Simulation summary

aqueous hydrolysis of the silicon–nitrogen bond by H2O in silicon nitride modeled as the Si(NH2)F2-NH2 cluster, pure water, 3 explicit water molecules added, via the associative pathway; ωB97M-V/SMD//B3LYP-D4 (remark: this method missed its lab check; the change with temperature is unreliable; ωB97M-V's Si-N barriers are far below those from measured etch rates); maximum Gibbs energy rise from the reactants or any minimum to a later transition state at 80 °C 51.2 kJ mol⁻¹; lg(k/s⁻¹) per bond from Eyring theory in pure H2O at 80 °C 5.3; maximum Gibbs energy rise from the reactants or any minimum to a later transition state at 160 °C 65.9 kJ mol⁻¹; lg(k/s⁻¹) per bond from Eyring theory in pure H2O at 160 °C 5.0
clean Cu(111) surface, reaction Ru(tmm)(CO)3 → Ru(tmm)(CO)2* + CO* (Ru(tmm)(CO)3 = tricarbonyl(trimethylenemethane)ruthenium) at a full inhibitor layer of ethanethiol (bound by EtSH → C2H5S* + ½ H2; 6.1 per nm²), 1.48 nm² periodic slab, gas held at 10 Pa; transition-state theory on optB88-vdW//r2SCAN+rVV10 (remark: not checked against measurements; a surface atom is drawn up, over an unknown barrier; no saddle was found; the product can fall back, so it assumes a further step that takes 1 s; the products lie above the transition state; with estimated vibrations); log10(r_net / s⁻¹) per site at 150 °C, competing reactions neglected -26.4; log10(r_net / s⁻¹) per site at 250 °C, competing reactions neglected -23.9; log10(r_net / s⁻¹) per site at 350 °C, competing reactions neglected -22.1
gas-phase dissociation c-C2H4O → C2H3O (SMILES [CH]1CO1) + H, parent molecule: ethylene oxide; r2SCAN-D4//ωB97X-D3(BJ) (remark: not checked against measurements); dissociation energy at 0 K 4.20 eV
Mo-terminated A15 Mo3Si(001) / 4 atomic planes of hcp Ru(0001) / Mo-terminated A15 Mo3Si(001) junction, stack listed bottom to top, 4:15:4 surface unit cells, maximum strain 1.4%, twist between close-packed rows of successive crystals 14° then 14°; DFT-r2SCAN (remark: an idealized interface); interlayer spacing (between the Ru and the upper Mo3Si) 1.72 Å; shortest Ru–Si bond length across the Ru/top Mo3Si interface 2.44 Å; shortest Ru–Mo bond length across the Ru/top Mo3Si interface 2.25 Å
gas-phase metathesis [CoCl2(tmeda)] + Si2H6 → [CoHCl(tmeda)] + SiH3SiH2Cl, tmeda: tetramethylethylenediamine; PBE0-D3(BJ)//ωB97X-D3(BJ) (remark: not checked against measurements); ΔHr(T = 298 K) 97.0 kJ mol⁻¹
the aqueous cleavage of the Ga-N bond of GaCl2(H2O)-NH2 (a cluster model of GaN) by water, 3 further explicit waters, in pure water, hydrolysis; r2SCAN-D4/SMD//B3LYP-D4 (remark: this method missed its lab check; includes the metal's uptake of water; the metal may hold too few waters); Gibbs free energy of the reactant complex relative to the separated reactants at 25 °C 11.7 kJ mol⁻¹; Gibbs energy of the activated complex for gallium–nitrogen bond rupture minus that of the isolated reactants at 25 °C 45.2 kJ mol⁻¹; Gibbs free energy change from the separated reactants to the product complex at 25 °C -3.1 kJ mol⁻¹
Ni atom occupying an interfacial Si site in the NiSi2(111)/3C-SiC(111) coincidence structure (both slabs Si-terminated), 1.13 nm² per antisite atom, 9:13 surface unit cells, rotation angle 13.9°, misfit strains of 2.9% and 2.9% taken up by SiC; DFT-PBEsol (remark: the same calculation in r2SCAN missed its lab check; an idealized interface, with no sites tried inside the SiC; the conductor would break within itself first); ΔW_sep per antisite (Rice–Wang), antisite on the NiSi2 fracture surface, negative if embrittling -0.23 eV
2×2-reconstructed GaN(0001) surface with N adatoms and H coverage, neutral Mg atom on Ga's site, 1.05 nm² surface cell; RPBE//r2SCAN+rVV10 (remark: r2SCAN+rVV10 missed its lab check; includes a rearrangement of the surface; other bonds change too; the polar slab has an unscreened field); segregation energy from the fifth atomic layer to the top atomic layer (a covered site) (negative if favourable) 0.15 eV
orthorhombic TiSi (Pnma), interstitial O (O_i), most stable configuration, O chemical potential from H2O (reactant) and H2 (product); RPBE on rescaled r2SCAN geometries (remark: not checked against measurements); solution energy without ZPE correction 1.53 eV; dissolution energy with r2SCAN zero-point correction 1.34 eV
CH3C(CH2)C(CH2)CH2* dissociation to CH3C(CH)C(CH2)CH2* + H* at the (10-15) surface of ruthenium; rev-vdW-DF2; d(C–H) at the transition state for the bond being cleaved 1.62 Å; abs(ν_imag) at the TS, rigid slab 845 cm^-1; net Bader charge of the adsorbate at the transition state -0.61 e; ΔZPE‡ (forward) -0.13 eV
perovskite modification of LaAlO3, (111) layer biaxially strained by +2%, R-3c space group; r2SCAN+rVV10 (remark: not checked against measurements); effective number of neighbours coordinating aluminum 6; maximum aluminum offset with respect to its site in the ideal structure 0.00 Å; maximum oxygen offset with respect to its site in the ideal structure 0.20 Å
diamond (C), substitutional Cu impurity (Cu_C), total magnetic moment 2 μB for q = -1 and 1 μB for q = -2; HISS; generalised configuration coordinate offset ΔQ between the -1 and -2 charge states 0.73 amu^½ Å; peak atomic displacement for the -1/-2 charge-state pair 0.07 Å
CO overlayer on CoAl(110) with both Al and Co exposed, surface cell area 0.91 nm²; rev-vdW-DF2 (remark: not checked against measurements; at best metastable in rev-vdW-DF2; a forced packing, past saturation; lies above a mixture of thinner and denser layers in rev-vdW-DF2); average binding energy per adsorbate at 14.3 per nm², with negative meaning bound -1.15 eV
zinc blende GaP, Ge substituting for P (Ge_P); DD-RSH-CAM (remark: this method missed its lab check on levels); photoluminescence linewidth at room temperature for recombination of a conduction-band electron with the defect in charge state 0 0.28 eV
non-crystalline In–Ga–Zn oxide with [In]:[Ga]:[Zn] = 1:1:2, O atom (bonded to 2 Ga and 1 Zn; 2.62 Å from the defect) at interstitial H (charge -1; as a hydroxyl; nearest metals Zn at 2.5 Å, Zn at 2.6 Å, Ga at 2.9 Å, In at 3.4 Å and Ga at 3.5 Å); HSE06 on r2SCAN geometries (remark: such values missed their lab check; a learned potential made the glass; metals trap two of the electrons, and in HSE06 such forms are almost never as stable as charge +1); ¹⁷O quadrupolar coupling constant C_Q -4.45 MHz
adsorbed AlHF2 on Al-terminated RuAl(100); RPBE//rev-vdW-DF2 (remark: the same calculation in rev-vdW-DF2 missed its lab check on binding energies); harmonic ΔG_ads at 200 °C, 10 Pa -0.51 eV; harmonic ΔG_ads at 300 °C, 10 Pa -0.24 eV; harmonic ΔG_ads at 400 °C, 10 Pa 0.02 eV